Computed values

rVV10 predicts that a sheet of SnFBr (P21/m) (3 layers) has a calculated electronic band gap of 3.03 eV.

DFT (PBEsol) gives BaSr5O6 (barium strontium oxide) (C2/m) an incompressibility of 91 GPa.

HSE06 hybrid DFT predicts that the (001) surface of MgRuO4 (P21/c) (5.0 Å film) (remark: doubtful: this k-mesh is coarse for a metal) has an E_vac − E_VBM of 6.52 eV.

DFT-LDA predicts that Li_Ag (10-fold site) in SrAg8Ga4 intermetallic (P-1) (substitution level 1/16) has a density of electronic states g(E) within roughly 0.4 eV on either side of the Fermi level of 0.307 states/eV per atom.

HSEsol gives neutral V_Mg in MgCo6GaC2 (magnesium cobalt gallium carbide) (Fm-3m) (supercell of 40 atoms) a density of electronic states g(E) within roughly 0.4 eV on either side of the Fermi level of 0.235 states/eV per atom, a spin polarization around the Fermi energy of 11.24 %, a net μ_spin per cell of 34 μ_B and a largest atomic spin magnetic moment of 1.626 μ_B.

EAM (force field) gives ZrTa2Fe3 intermetallic (P4/mmm) a Voigt–Reuss–Hill shear modulus of 51.21 GPa, a polycrystalline Young's modulus (Hill) of 138.2 GPa, a single-crystal elastic constant C11 of 195.4 GPa, a single-crystal elastic constant C12 of 145.3 GPa, a single-crystal elastic constant C13 of 137.4 GPa and a single-crystal elastic constant C33 of 160.7 GPa.

optB88-vdW predicts that the (11-20) surface of NaZrS2 (R-3m) (3.6 Å film) has a work function of 3.58 eV.

r2SCAN meta-GGA gives neutral Zr_Hf in ZrHfCGe (P-6m2) (supercell of 32 atoms) a density of electronic states g(E) within roughly 0.4 eV on either side of the Fermi level of 0.357 states/eV per atom.

r2SCAN meta-GGA gives the (110) surface of Sc4OsCl4 (scandium osmium chloride) (C2/c) (15.9 Å thin film) an electron affinity of 2.66 eV.

HSE06 hybrid DFT gives a (10-11) film of Rb2HfCl6 (about 12 Å thick ({111} on the underlying cubic axes), with Cs for the outermost Rb) a calculated minimum direct band gap of 5.592 eV.

PBEsol+DMFT predicts that CrB (chromium monoboride) (Cmcm) has a calculated electronic band gap of 0.00 eV. Experiment gives CrB (Cmcm) a band gap of 0 eV (orthorhombic, Bf type, metallic, no gap).

DFT (PBEsol) predicts that the (001) surface of MoGaO3 (molybdenum gallium oxide) (C2/c) (7.8 Å thin film) (remark: not the ground state) has a work function of 3.65 eV.